compound, symmetry, case, functional, remark, result, lab value
Cd₂MgSTe₂, #156, -, PBEsol, without LO-TO splitting, ω_max(Γ) 284 cm⁻¹, -
ordered HfSe₁.₅Te₀.₅, #156, under uniaxial strain of -2.25% in the [11̄00] direction, r2SCAN+D3(BJ), -, lattice parameter a 3.741 angstrom; lattice constant c 12.79 angstrom; crystal density 7.623 g/cc; ⟨dNN⟩ 2.684 angstrom; shortest Te–neighbor distance in the first coordination shell 2.853 angstrom; distance from Te to its farthest first-shell neighbor 2.876 angstrom, -
Ta₂MoB₄, #71, -, HISS, -, average DOS within approximately ±0.2 eV of the Fermi level 0.264 states/eV per atom, -
NbMoSe₃Te, #156, -2% (0001) biaxial strain, r²SCAN, -, average DOS within approximately ±0.2 eV of the Fermi level 0.524 states/eV per atom, -
TaTi2SiC4, P3m1, at 4.5 GPa, PBEsol, -, wavenumber of the lowest-lying optical phonon at the Brillouin zone centre (negative if imaginary) 91.14 cm⁻¹, -
NaLiCdO₂, #156, +1.5% (112̄0) biaxial strain, r²SCAN, -, calculated Eg 1.41 eV, -
LaZrSbO₆, #149, -, HSE06, -, calculated Eg 5.08 eV, -
Ta₈Co₃C, #89, -, MACE-MPA-0 (machine-learned potential), -, B0 241 GPa, -
GaAl₂P₂As, #156, -, PBEsol+D3(BJ), -, cell volume per atom 20.8 A^3/atom, -
NaInRuH₆, #149, -, optB88-vdW, -, cell volume per atom 11.3 A^3/atom, -
In₂AlNSb₂, #119, -, PBEsol, -, wavenumber of the lowest-lying optical phonon at the Brillouin zone centre (negative if imaginary) 31.25 cm⁻¹, -
BiSbSe₃, #11, -, HSE06, -, cell volume per atom 31.3 A^3/atom, -
BaSrSbI, #160, -, HSE06, -, lattice parameter a 4.968 angstrom; lattice constant c 24.35 angstrom; crystal density 4.533 g/cc; ⟨dNN⟩ 3.408 angstrom, -
alpha′-Ag3In, Pm-3m, +1% uniaxial strain along [111], WC, "doubtful: the k-mesh, or the interpolation on it, may be too coarse", "strain energy Es 0.180 meV per atom; uniaxial stress (+ tensile, − compressive) 0.649 GPa", -
Si3C2, Cm, -1.6% biaxial strain in the (001) plane, LDA, -, average DOS within approximately ±0.2 eV of the Fermi level 0.143 states/eV per atom, -
ordered Ca₂Mg₀.₅Cd₀.₅Pd₂, #12, -, r2SCAN+D3(BJ), -, heat of formation -0.66 eV atom⁻¹, -
In₂GeTe, #122, -, SG4, -, arithmetic mean of the Voigt and Reuss shear moduli 18.41 GPa; Young's modulus E in the Hill approximation 48.26 GPa; elastic stiffness coefficient c11 57.66 GPa; elastic stiffness coefficient c12 35.24 GPa; elastic stiffness coefficient c13 34.06 GPa; elastic stiffness coefficient c33 60.53 GPa, -
W₃Te₅Se, #8, -, rVV10, doubtful, CBM effective mass 0.73 m_0, -
Pb₂CdSe₂Te, #164, -, PBEsol, -, heat of formation -0.44 eV atom⁻¹, -
AuAlSiSe₄, #82, -, HSE06, -, wavenumber of the lowest-lying optical phonon at the Brillouin zone centre (negative if imaginary) 34.45 cm⁻¹, -
AgBr, #136, -, PBEsol, -, crystal density 5.136 g/cc; ⟨dNN⟩ 2.625 angstrom; lattice parameter a 7.421 angstrom; lattice constant c 4.410 angstrom; average distance from Br to its 4 nearest neighbors 2.665 angstrom, "AgBr (face centered cubic, Fm-3m): density 6.47 g/cm³"
Ru₅PdSi₄, #123, -, r²SCAN, -, phonon-induced electrical resistivity parallel to the basal plane at room temperature 14.31 μΩ cm; phonon-induced electrical resistivity in the c direction at room temperature 82.54 μΩ cm; EPC constant λ 0.665; average distance an electron travels between collisions at room temperature 8.662 nm, -
InSc2AlSb4, R3m, -, HSE06, -, "calculated direct gap Eg,dir 1.325 eV", -
InSiTe₂S, #5, at p = 1 GPa, PET-OMat-S+D3(BJ) (machine-learned potential), without LO-TO splitting, ω_max(Γ) 538 cm⁻¹, -